1. C49 TiSi2 (100) surface (Cmcm), film thickness 7.0 Å: DFT (r2SCAN) density of states within about 0.2 eV of the Fermi energy 0.542 states/eV per atom
2. hexagonal TiMo3N4 (P-6m2), antimony dopant on a molybdenum site (SbMo) (site 2 of 2), 1 in every 12 substituted: DFT (PBEsol) a-axis length 2.845 angstrom, lattice parameter c 11.38 angstrom, doped-site bond distance d_avg, averaged over the 6 nearest neighbours 2.371 angstrom, atomic volume change ΔΩ/Ω_0 2.674 %
3. tetragonal WMoGeSi3 (P4mm), niobium dopant on a molybdenum site (NbMo), 1 in every 4 substituted: MACE-MPA-0 (machine-learned potential) substitution energy E_sub 0.2 eV
4. trigonal WMoS2Se2 (P3m1), arsenic dopant on a sulfur site (AsS) (next to 3 W), 1 in every 8 substituted: PET-MAD-S 1.6+D3(BJ) (machine-learned potential) substitution energy E_sub 1.7 eV